With DFT (r2SCAN), we obtain for the C_i defect in monoclinic HfO2 (spin state with total moment 1 μB for defect charge -3 and 0 μB for defect charge -4, metastable form of the defect at charge -4) (remark: one charge is never the lowest (negative U); the same atoms are lower as another defect; the host also self-traps holes; from an extrapolated curve; such barriers missed their lab check, and real ones can be far lower) a classical hole trapping barrier from configuration-coordinate potential energy curves, defect charge -4 before capture of 1.66 eV.